{"formula": "tetragonal Ba2ZrO4(001)/tetragonal Ba2CaWO6(001) interface", "xc": "r2SCAN+rVV10", "work of separation [J m-2]": 2.29, "shortest interatomic distance across the interface [Å]": 1.99, "dipole-induced potential shift at the interface [eV]": -1.42}